{"compound": "Zn₂MgTe₃", "space_group": "Imm2, no. 44", "method": "DFT (PBEsol)", "bulk modulus [GPa]": 45}
{"compound": "Ga₂CrAs₂", "space_group": "Ibam, no. 72", "method": "SevenNet-0 (machine-learned potential)", "bulk modulus [GPa]": 84}
{"compound": "TiGe₂O₆", "space_group": "P3̄1m, no. 162", "method": "MACE-MPA-0 (machine-learned potential)", "bulk modulus [GPa]": 207}
{"compound": "Hg₅ZnBe₂S₈", "space_group": "C2, no. 5", "method": "MACE-MPA-0 (machine-learned potential)", "bulk modulus [GPa]": 59}
{"compound": "Hg₃Ni₆V₂Ta", "space_group": "Cmmm, no. 65", "method": "PET-OMat-S (machine-learned potential)", "bulk modulus [GPa]": 144}
{"compound": "Co3Pt4Cu5", "space_group": "P3m1", "system": "on the lattice of Co3Ag4Cu5", "method": "r2SCAN meta-GGA", "bulk modulus [GPa]": 169}
{"compound": "WTiAs₂", "space_group": "Pmc2₁, no. 26", "method": "PET-OMat-S (machine-learned potential)", "bulk modulus [GPa]": 142}
{"compound": "Al₄Ni₂PtIr", "space_group": "R3̄m, no. 166", "method": "r2SCAN meta-GGA", "bulk modulus [GPa]": 198}
{"compound": "Pt", "space_group": "Fm-3m", "method": "AM05", "bulk modulus [GPa]": 293, "observed": "bulk modulus = 279 GPa"}
{"compound": "Ni₅Cr₃", "space_group": "Cmmm, no. 65", "method": "PET-OMat-S (machine-learned potential)", "bulk modulus [GPa]": 164}
{"compound": "SnAu₅As₂", "space_group": "Immm, no. 71", "method": "DFT (PBEsol)", "bulk modulus [GPa]": 115}
{"compound": "ZnMg₃STeSe₂", "space_group": "Amm2, no. 38", "method": "PET-OMAD-S (machine-learned potential)", "bulk modulus [GPa]": 47}
{"compound": "BiZnAg", "space_group": "C2/m, no. 12", "method": "HSE06 hybrid DFT", "bulk modulus [GPa]": 49}
{"compound": "Sn₄CuAuNi₂", "space_group": "P3̄1m, no. 162", "method": "PET-OMat-S (machine-learned potential)", "bulk modulus [GPa]": 94}
{"compound": "GaBiO₂S", "space_group": "P4mm, no. 99", "method": "MACE-MPA-0 (machine-learned potential)", "bulk modulus [GPa]": 100}
{"compound": "Ga₃Tl₃Se₄Te₂", "space_group": "Cm, no. 8", "method": "PET-MAD-S 1.6+D3(BJ) (machine-learned potential)", "bulk modulus [GPa]": 27}
{"compound": "ZrMoN2", "space_group": "R-3m", "method": "MACE-MPA-0 (machine-learned potential)", "bulk modulus [GPa]": 225}
{"compound": "Sr3Tl", "space_group": "P4/mmm", "method": "PET-OMat-S (machine-learned potential)", "bulk modulus [GPa]": 15}
{"compound": "Ti2IrSi2", "space_group": "P4/mbm", "method": "DFT (PBEsol)", "bulk modulus [GPa]": 195}
{"compound": "HfTa3V4", "space_group": "Cmmm", "method": "MACE-MPA-0 (machine-learned potential)", "bulk modulus [GPa]": 145}
{"compound": "palladium monosilicide (PdSi)", "space_group": "C2/m, no. 12", "system": "constrained to the NiSi lattice", "method": "DFT (PBEsol)", "bulk modulus [GPa]": 446}
{"compound": "NbCo4Pt", "space_group": "F-43m", "method": "r2SCAN meta-GGA", "remark": "doubtful", "bulk modulus [GPa]": 224}
{"compound": "CdIn₂MgCl₆", "space_group": "R3, no. 146", "method": "DFT (PBEsol)", "bulk modulus [GPa]": 30}
{"compound": "Zn3NbAu4", "space_group": "P4/mmm", "method": "r2SCAN meta-GGA", "bulk modulus [GPa]": 149}
{"compound": "C4H5NO4S", "space_group": "P-1", "method": "r2SCAN+rVV10", "bulk modulus [GPa]": 14}
{"compound": "gold monosulfide (AuS)", "space_group": "C2/m, no. 12", "method": "rev-vdW-DF2", "bulk modulus [GPa]": 30}
{"compound": "GaBa₂O₃Br", "space_group": "P4/nmm, no. 129", "method": "MACE-MPA-0 (machine-learned potential)", "remark": "doubtful: the cell is unstable against strain in DFT", "bulk modulus [GPa]": 24}
{"compound": "TaTiW2", "space_group": "Fm-3m", "method": "r2SCAN meta-GGA", "bulk modulus [GPa]": 227}
{"compound": "Cu₄AuLa", "space_group": "F4̄3m, no. 216", "method": "MACE-MPA-0 (machine-learned potential)", "bulk modulus [GPa]": 92}
{"compound": "TiRhP", "space_group": "Pnma", "method": "DFT (PBEsol)", "bulk modulus [GPa]": 228}
{"compound": "AlGa₆N₃Sb₄", "space_group": "Imm2, no. 44", "method": "PET-OMAD-S (machine-learned potential)", "bulk modulus [GPa]": 81}
{"compound": "SnHg₃S₄", "space_group": "Pm3̄m, no. 221", "method": "r2SCAN meta-GGA", "bulk modulus [GPa]": 74}